According to DD-RSH-CAM, C6H2F4 [P21/c] (at 6 GPa) has a calculated band gap of 6.56 eV.
At the PET-OMat-S (machine-learned potential) level, tetragonal MoNbCN [P4/mmm] shows an energy of formation of -0.34 eV/atom.
According to DFT (PBEsol), rhombohedral Mn$_2$Co$_4$AlGe [R$\bar{3}$m] has an energy of formation of -0.32 eV/atom.
At the DFT (r2SCAN) level, Mn4Co3Pd [P4/mmm] shows a density of states within about 0.2 eV of the Fermi level of 0.664 states/eV per atom, a spin polarisation near the Fermi level of 72.73 %, a shear modulus (Hill average) of 94.84 GPa, a Young's modulus (Hill average) of 241.7 GPa, an elastic constant C11 of 281.3 GPa and an elastic constant C12 of 129.0 GPa.